Simulation summary

the Bethe-Salpeter equation (on r2SCAN's bands) gives phase III KNO₃ (gap: G0W0) a S1 exciton binding energy (BSE) of 4.483 eV, a splitting between the lowest singlet and the lowest bright exciton of 3316 meV and a singlet–triplet energy gap ΔEST of 414.4 meV.
the Bethe-Salpeter equation (on r2SCAN's bands) gives HgLiAs₂O₆ (space group R-3, #148) a S1 exciton binding energy (BSE) of 0.328 eV, a splitting between the lowest singlet and the lowest bright exciton of 0.000 meV, a splitting between the lowest singlet and the first non-dark singlet of 0.000 meV, a total oscillator strength of the lowest bright exciton of 0.47 per nm³, an oscillator strength f of the lowest-energy bright exciton, maximized over light polarization of 1.4 per nm³ and a singlet–triplet energy gap ΔEST of 784.0 meV.
the Bethe-Salpeter equation (on r2SCAN's bands) gives NaHF₂ (space group Pnnm, #58) (gap: G0W0) a S1 exciton binding energy (BSE) of 2.388 eV, a splitting between the lowest singlet and the lowest bright exciton of 189 meV, a splitting between the lowest singlet and the first non-dark singlet of 189 meV, a total oscillator strength of the lowest bright exciton of 2.68 per nm³, an oscillator strength f of the lowest-energy bright exciton, maximized over light polarization of 8.0 per nm³ and a singlet–triplet energy gap ΔEST of 272.2 meV.
the Bethe-Salpeter equation (on r2SCAN's bands) gives cubic double perovskite TaYBa₂O₆ a S1 exciton binding energy (BSE) of 0.704 eV, a splitting between the lowest singlet and the lowest bright exciton of 415 meV, a total oscillator strength of the lowest bright exciton of 2.86 per nm³ and a singlet–triplet energy gap ΔEST of 118.6 meV.
the Bethe-Salpeter equation (on r2SCAN's bands) predicts that TiOF2 (space group P4mm) has a S1 exciton binding energy (BSE) of 2.359 eV, a splitting between the lowest singlet and the lowest bright exciton of 1040 meV, a splitting between the lowest singlet and the first non-dark singlet of 0.000 meV, a total oscillator strength of the lowest bright exciton of 0.18 per nm³, an oscillator strength f of the lowest-energy bright exciton, maximized over light polarization of 0.3 per nm³ and a singlet–triplet energy gap ΔEST of 320.3 meV.
the Bethe-Salpeter equation (on r2SCAN's bands) predicts that K₂S₂O₇ (space group C2/c, #15) (gap: G0W0) has a S1 exciton binding energy (BSE) of 2.243 eV, a splitting between the lowest singlet and the lowest bright exciton of 1141 meV, a splitting between the lowest singlet and the first non-dark singlet of 509 meV, a total oscillator strength of the lowest bright exciton of 0.26 per nm³, an oscillator strength f of the lowest-energy bright exciton, maximized over light polarization of 0.8 per nm³ and a singlet–triplet energy gap ΔEST of 203.6 meV.
the Bethe-Salpeter equation (on r2SCAN's bands) gives K2VO2F3 (space group Pnma) a S1 exciton binding energy (BSE) of 3.603 eV, a splitting between the lowest singlet and the first non-dark singlet of 802 meV and a singlet–triplet energy gap ΔEST of 171.5 meV.
the Bethe-Salpeter equation (on r2SCAN's bands) predicts that BeP2O4F4 (space group C2) (gap: G0W0) has a S1 exciton binding energy (BSE) of 2.046 eV, a splitting between the lowest singlet and the lowest bright exciton of 0.000 meV, a splitting between the lowest singlet and the first non-dark singlet of 0.000 meV, a total oscillator strength of the lowest bright exciton of 0.15 per nm³, an oscillator strength f of the lowest-energy bright exciton, maximized over light polarization of 0.5 per nm³ and a singlet–triplet energy gap ΔEST of 411.2 meV.
the Bethe-Salpeter equation (on r2SCAN's bands) predicts that La₂O₂Te (space group I4/mmm, #139) has a S1 exciton binding energy (BSE) of 0.278 eV, a splitting between the lowest singlet and the lowest bright exciton of 0.000 meV, a splitting between the lowest singlet and the first non-dark singlet of 0.000 meV, a total oscillator strength of the lowest bright exciton of 1.65 per nm³, an oscillator strength f of the lowest-energy bright exciton, maximized over light polarization of 2.5 per nm³ and a singlet–triplet energy gap ΔEST of 35.6 meV.
the Bethe-Salpeter equation (on r2SCAN's bands) gives P4O9 (space group Pm) (gap: G0W0) a S1 exciton binding energy (BSE) of 1.696 eV, a splitting between the lowest singlet and the lowest bright exciton of 478 meV, a splitting between the lowest singlet and the first non-dark singlet of 0.000 meV, a total oscillator strength of the lowest bright exciton of 1.92 per nm³, an oscillator strength f of the lowest-energy bright exciton, maximized over light polarization of 5.8 per nm³ and a singlet–triplet energy gap ΔEST of 1607.9 meV.
the Bethe-Salpeter equation (on r2SCAN's bands) predicts that SnBaBrCl₃ (space group P2₁/m, #11) has a S1 exciton binding energy (BSE) of 0.495 eV and a singlet–triplet energy gap ΔEST of 574.8 meV.
the Bethe-Salpeter equation (on r2SCAN's bands) predicts that SrCaNF (space group R3m) (gap: G0W0) has a S1 exciton binding energy (BSE) of 0.386 eV, a splitting between the lowest singlet and the first non-dark singlet of 0.000 meV and a singlet–triplet energy gap ΔEST of 89.4 meV.
the Bethe-Salpeter equation (on r2SCAN's bands) gives PdCs₂ClF₃ (space group Amm2, #38) a S1 exciton binding energy (BSE) of 3.675 eV, a splitting between the lowest singlet and the first non-dark singlet of 2492 meV and a singlet–triplet energy gap ΔEST of 519.3 meV.
the Bethe-Salpeter equation (on r2SCAN's bands) predicts that ScBr₃ (space group R-3, #148) has a S1 exciton binding energy (BSE) of 1.164 eV and a singlet–triplet energy gap ΔEST of 34.0 meV.
the Bethe-Salpeter equation (on r2SCAN's bands) gives SnKF₃ (space group Pmmn, #59) a S1 exciton binding energy (BSE) of 1.478 eV, a splitting between the lowest singlet and the lowest bright exciton of 0.000 meV, a splitting between the lowest singlet and the first non-dark singlet of 0.000 meV, a total oscillator strength of the lowest bright exciton of 4.31 per nm³, an oscillator strength f of the lowest-energy bright exciton, maximized over light polarization of 12.9 per nm³ and a singlet–triplet energy gap ΔEST of 1052.2 meV.
the Bethe-Salpeter equation (on r2SCAN's bands) gives SnMgF₄ (space group P-1, #2) a S1 exciton binding energy (BSE) of 1.163 eV, a splitting between the lowest singlet and the lowest bright exciton of 0.000 meV, a total oscillator strength of the lowest bright exciton of 5.42 per nm³, an oscillator strength f of the lowest-energy bright exciton, maximized over light polarization of 16.3 per nm³ and a singlet–triplet energy gap ΔEST of 838.1 meV.
the Bethe-Salpeter equation (on r2SCAN's bands) gives Cs₆O₂Te (space group P-31m, #162) a S1 exciton binding energy (BSE) of 0.385 eV, a splitting between the lowest singlet and the lowest bright exciton of 333 meV and a singlet–triplet energy gap ΔEST of 7.6 meV.
the Bethe-Salpeter equation (on r2SCAN's bands) gives InBF₄ (space group F-43m, #216) a S1 exciton binding energy (BSE) of 1.381 eV, a splitting between the lowest singlet and the lowest bright exciton of 0.000 meV, a total oscillator strength of the lowest bright exciton of 16.49 per nm³, an oscillator strength f of the lowest-energy bright exciton, maximized over light polarization of 16.5 per nm³ and a singlet–triplet energy gap ΔEST of 1831.6 meV.
the Bethe-Salpeter equation (on r2SCAN's bands) gives Hg2CrO4 (space group P2/c) a S1 exciton binding energy (BSE) of 0.402 eV, a splitting between the lowest singlet and the lowest bright exciton of 0.000 meV and a splitting between the lowest singlet and the first non-dark singlet of 0.000 meV.
the Bethe-Salpeter equation (on r2SCAN's bands) predicts that ordered GaBr₁.₅Cl₀.₅ (space group Cm, #8) has a S1 exciton binding energy (BSE) of 0.648 eV, a splitting between the lowest singlet and the lowest bright exciton of 0.000 meV, a total oscillator strength of the lowest bright exciton of 3.96 per nm³, an oscillator strength f of the lowest-energy bright exciton, maximized over light polarization of 11.9 per nm³ and a singlet–triplet energy gap ΔEST of 391.2 meV.
the Bethe-Salpeter equation (on r2SCAN's bands) predicts that BaSiS₃ (space group P-1, #2) has a S1 exciton binding energy (BSE) of 0.603 eV, a splitting between the lowest singlet and the first non-dark singlet of 44 meV and a singlet–triplet energy gap ΔEST of 190.0 meV.
the Bethe-Salpeter equation (on r2SCAN's bands) gives Ti₂Cs₂O₅ (space group P-43m, #215) (gap: G0W0) a S1 exciton binding energy (BSE) of 2.231 eV, a splitting between the lowest singlet and the lowest bright exciton of 624 meV, a splitting between the lowest singlet and the first non-dark singlet of 624 meV, a total oscillator strength of the lowest bright exciton of 0.36 per nm³ and an oscillator strength f of the lowest-energy bright exciton, maximized over light polarization of 0.4 per nm³.
the Bethe-Salpeter equation (on r2SCAN's bands) gives CdO₂H₂ (space group P-3m1, #164) a S1 exciton binding energy (BSE) of 0.481 eV and a singlet–triplet energy gap ΔEST of 53.3 meV.
the Bethe-Salpeter equation (on r2SCAN's bands) predicts that MgTiF6 (space group Fm-3m) (gap: HSE06) has a S1 exciton binding energy (BSE) of 3.699 eV, a splitting between the lowest singlet and the lowest bright exciton of 1214 meV, a total oscillator strength of the lowest bright exciton of 4.15 per nm³, an oscillator strength f of the lowest-energy bright exciton, maximized over light polarization of 4.1 per nm³ and a singlet–triplet energy gap ΔEST of 271.4 meV.
the Bethe-Salpeter equation (on r2SCAN's bands) gives InOCl (space group Pmmn, #59) a S1 exciton binding energy (BSE) of 0.455 eV, a splitting between the lowest singlet and the lowest bright exciton of 0.000 meV, a total oscillator strength of the lowest bright exciton of 0.26 per nm³, an oscillator strength f of the lowest-energy bright exciton, maximized over light polarization of 0.8 per nm³ and a singlet–triplet energy gap ΔEST of 72.4 meV.
the Bethe-Salpeter equation (on r2SCAN's bands) predicts that CrO3 (space group Ama2) has a S1 exciton binding energy (BSE) of 1.666 eV, a splitting between the lowest singlet and the lowest bright exciton of 0.000 meV, a total oscillator strength of the lowest bright exciton of 0.18 per nm³, an oscillator strength f of the lowest-energy bright exciton, maximized over light polarization of 0.5 per nm³ and a singlet–triplet energy gap ΔEST of 529.0 meV.
the Bethe-Salpeter equation (on r2SCAN's bands) predicts that VAgK₂S₄ (space group Fddd, #70) has a S1 exciton binding energy (BSE) of 0.949 eV, a splitting between the lowest singlet and the lowest bright exciton of 269 meV, a splitting between the lowest singlet and the first non-dark singlet of 235 meV, a total oscillator strength of the lowest bright exciton of 0.12 per nm³, an oscillator strength f of the lowest-energy bright exciton, maximized over light polarization of 0.4 per nm³ and a singlet–triplet energy gap ΔEST of 148.3 meV.
the Bethe-Salpeter equation (on r2SCAN's bands) gives PSCl (space group Cmce, #64) a S1 exciton binding energy (BSE) of 0.637 eV, a splitting between the lowest singlet and the lowest bright exciton of 339 meV, a total oscillator strength of the lowest bright exciton of 1.70 per nm³, an oscillator strength f of the lowest-energy bright exciton, maximized over light polarization of 5.1 per nm³ and a singlet–triplet energy gap ΔEST of 539.6 meV.
the Bethe-Salpeter equation (on r2SCAN's bands) predicts that Mg₂GeS₂Cl₂ (space group P2₁/m, #11) (gap: G0W0) has a S1 exciton binding energy (BSE) of 0.349 eV, an energy of the first bright exciton relative to the lowest singlet of 0.000 meV, a splitting between the lowest singlet and the first non-dark singlet of 0.000 meV, a total oscillator strength of the lowest bright exciton of 0.23 per nm³, an oscillator strength f of the lowest-energy bright exciton, maximized over light polarization of 0.7 per nm³ and a singlet–triplet energy gap ΔEST of 94.9 meV.
the Bethe-Salpeter equation (on r2SCAN's bands) predicts that ScAgF₆ (space group P2₁/c, #14) has a S1 exciton binding energy (BSE) of 1.463 eV, a splitting between the lowest singlet and the lowest bright exciton of 530 meV, a total oscillator strength of the lowest bright exciton of 0.97 per nm³, an oscillator strength f of the lowest-energy bright exciton, maximized over light polarization of 2.9 per nm³ and a singlet–triplet energy gap ΔEST of 496.1 meV.
the Bethe-Salpeter equation (on r2SCAN's bands) gives VSnNaO₄ (space group Cmcm, #63) a S1 exciton binding energy (BSE) of 0.523 eV, a splitting between the lowest singlet and the lowest bright exciton of 0.000 meV, a total oscillator strength of the lowest bright exciton of 1.04 per nm³, an oscillator strength f of the lowest-energy bright exciton, maximized over light polarization of 3.1 per nm³ and a singlet–triplet energy gap ΔEST of 199.6 meV.
the Bethe-Salpeter equation (on r2SCAN's bands) gives BiRbCs₂Cl₆ (space group R-3, #148) (gap: HSE06) a S1 exciton binding energy (BSE) of 1.464 eV, a splitting between the lowest singlet and the lowest bright exciton of 0.000 meV, a splitting between the lowest singlet and the first non-dark singlet of 0.000 meV, a total oscillator strength of the lowest bright exciton of 0.82 per nm³, an oscillator strength f of the lowest-energy bright exciton, maximized over light polarization of 2.5 per nm³ and a singlet–triplet energy gap ΔEST of 795.3 meV.